Calculated properties

O-site C paired with an O vacancy in ferroelectric orthorhombic hafnium oxide (charge +2, at a 3-fold site of O, C1 symmetry, local vibrational mode: the only one, an asymmetric O-C-Hf stretch) was studied in r²SCAN, where its fraction of the mode's kinetic energy localized on the defect's C atom equals 0.73 and its mode kinetic energy fraction on O at 1.51 Å from the defect's C equals 0.24. Within B2GP-PLYP-D3(BJ)//ωB97X-D3(BJ), the gas-phase ion-pair formation e⁻ + W(CO)4(NCMe) → W(CO)3(NCMe)⁻ (rearranged) + CO⁺ + e⁻ (NCMe: acetonitrile) (remark: not checked against measurements) is found to have a thermodynamic threshold (T = 0 K) of 13.93 eV. the gas-phase dissociative ionization e⁻ + SiH3(SMe) → SiH3 + SMe⁺ (rearranged) + 2 e⁻ was studied in CCSD(T)//ωB97X-D3(BJ) (remark: not checked against measurements), where its thermodynamic threshold (T = 0 K) equals 11.43 eV. Within rev-vdW-DF2 on r²SCAN+rVV10 geometries, the reaction Ge-Se + CH3OH → Ge-OCH3 + H-Se of one molecule with one Ge-Se bond in glassy GeSe (3 typical bonds, averaged) (remark: the same calculation in r2SCAN+rVV10 missed its lab check on reaction energies; a learned potential made the glass; many such bonds gave no path; at some sites the search may have missed a lower form; at some sites it includes a lasting rearrangement of the glass) is found to have an energy of reaction from the separated gas molecule and glass, negative when energetically favored of 1.52 eV. BH2Cl* → BH2* + Cl* on Rh(100) was studied in harmonic transition-state theory on rev-vdW-DF2 (remark: this method missed its lab check on barriers), where its 200 °C forward rate constant, log10(k/s⁻¹) equals 12.6, its 300 °C forward rate constant, log10(k/s⁻¹) equals 12.7, its 400 °C forward rate constant, log10(k/s⁻¹) equals 12.7, its base-10 logarithm of the per-site reverse rate constant in s⁻¹ at 300 °C and unit coverages equals 0.9 and its log10 of the reactive uptake coefficient per gas-surface collision at T = 300 °C equals 0.0. Within transition-state theory on r²SCAN+rVV10, the reaction As-As + HF → As-F + H-As of one molecule with one As-As bond in glassy As2Se3 (bond length 2.46 Å at one typical site, As under attack bonded to 2 Se and 1 As, leaving As to 2 Se and 1 As, inclined 88° and 105° to the bond) (remark: not checked against measurements; a learned potential made the glass; the highest of 2 saddles; no tunnelling or back reaction) is found to have a pre-exponential factor including the ZPE term at 25 °C (log10 of the value in s⁻¹) of 13.8, a log10 of the first-order rate constant in s⁻¹ at 400 °C for a molecule adjacent to the bond of -1.8, a lg r at 400 °C (reaction frequency r per bond in s⁻¹, gas uptake equilibrated at 1 bar) of -5.0, a pre-exponential factor including the ZPE term at 400 °C (log10 of the value in s⁻¹) of 12.8, a log10 of the first-order rate constant in s⁻¹ at 900 °C for a molecule adjacent to the bond of 4.2 and a lg r at 900 °C (reaction frequency r per bond in s⁻¹, gas uptake equilibrated at 1 bar) of -0.2. B occupying an interstitial site at the coincidence-site-lattice (CSL) interface of tetragonal WSi2(110) and WC-structured TaN(0001) with Ta termination (one impurity atom per 0.71 nm², near-coincidence match of 4:9 surface cells, in-plane rotation 0.2°, misfit accommodated by straining TaN 3.1% and 2.3%) was studied in GGA-PBEsol (remark: the same calculation in r2SCAN missed its lab check; an idealized interface, with no sites tried inside the TaN; the conductor would break within itself first), where its Rice-Wang strengthening energy per solute atom (positive = strengthening, negative = embrittling), solute remaining on the WSi2 surface equals 0.14 eV. Within PBEsol at r²SCAN's lattice, O-site C paired with Zr-site Ge in monoclinic zirconia (P2_1/c, #14) (defect charge +4, O site with CN = 3, C1 point symmetry) is found to have an average distance between the defect C atom and 2 neighboring O atoms of 1.274 Å. Ru diffusing by the vacancy mechanism in tetragonal titanium trialuminide (I4/mmm, #139) (from substitutional Ru on the Al sublattice plus an Al vacancy, the most stable pair having Ru on an Ti site) was studied in PBEsol on r²SCAN geometries (remark: the same calculation in r2SCAN missed its lab check; an upper bound), where its activation energy for diffusion with a frozen-in vacancy concentration equals 0.69 eV. A C atom (in C8H19N2Ta; bonded to 2 H, N and C; C-N 1.46 Å, C-C 1.52 Å) of the adsorbed product of the step O-H* + O-Ta(NtBu)(NEt2)2* → (O)2Ta(NtBu)(NEt2)* + HNEt2 (earlier: Ta(NtBu)(NEt2)3 binds at O-H and loses NEt2 as HNEt2) on OH-terminated amorphous Ta2O5 (4.7 OH nm⁻²) (adsorbed at an areal density of 0.79/nm²) was studied in r²SCAN on r²SCAN+rVV10 geometries (remark: one small patch, and a learned potential made the glass; the surface is metastable, as it has a lower form; the product may have lower forms), where its net Bader charge of the carbon atom in the ground state equals 0.39 e, its C Bader charge (core-hole state, incl. hole charge) equals -0.71 e and its Bader electron gain ΔN of the adsorbate in response to core ionization (overestimates the transferred charge) equals 0.14. hydrolysis of the Al–N bond in the AlN cluster model Al(OH)F(H2O)-NHAl(OH)2(H2O) by H2O in aqueous solution (hydrolyzed in pure water, 3 more waters included explicitly) was studied in r²SCAN-D4/SMD//B3LYP-D4 (remark: this method missed its lab check; includes the metal's uptake of water; the metal may hold too few waters; forms with a further bridge, which can be much lower, were left out), where its ΔG of the reactant complex vs. separated reactants (25 °C) equals -21.3 kJ mol⁻¹, its G(TS) − ΣG(isolated reactants) for Al–N bond cleavage at 25 °C equals 27.7 kJ mol⁻¹ and its ΔG(separated reactants → product complex) at 25 °C equals -76.8 kJ mol⁻¹. Within RPBE//r²SCAN+rVV10, the reaction Si2H6(g) → SiH3* + SiH3* (dissociative adsorption; SiH3 goes to the P atom and SiH3 to the In atom) at the two atoms of one dimer (bare In and bare P) on mixed-dimer (2×4) reconstruction of clean InP(001) (2.77 nm² supercell) (remark: not checked against measurements) is found to have an energy of the product at the best site found, relative to the separated reactants of -0.58 eV. Within rev-vdW-DF2, O* on Pt(111) (2 O adatoms per cell (4.2 nm⁻²), the most weakly bound one in its preferred site while the rest remain adsorbed) is found to have a maximal host-lattice displacement u_max produced jointly by all O atoms in the cell of 0.16 Å and a substrate distortion energy E_dist per cell from all oxygen atoms combined of 0.35 eV. Within HSE06, an N dangling bond (backed by two Al and one Ga) with O in place of the N near the interface of Si3N4 on the polar faces of Al0.25Ga0.75N (1.0 Å into the Al0.25Ga0.75N from interface 2, the N face, (000-1), of Al0.25Ga0.75N against Si3N4) (remark: one site in one model; shallow levels aren't counted) is found to have a defect charge q stable over the whole Al0.25Ga0.75N bandgap of 0.00 e. Within B3LYP-D4/C-PCM, hydrolysis of the Si–Si bond in the SiGe cluster model Si(OH)3-Si(GeH3)3 in aqueous solution (direct reaction in pure water with 3 more waters included explicitly, no intermediate adduct) (remark: this method missed its lab check) is found to have a G(top) − G(bottom) at 25 °C for the two points that set the ωB97M-V barrier of 99.5 kJ mol⁻¹. A substitutional Fe atom in silicon was studied in DD-RSH-CAM, where its r_min(Fe–Si), charge state q = +1 equals 2.45 Å and its displacement of Fe from the lattice site in charge state +1 equals 0.04 Å.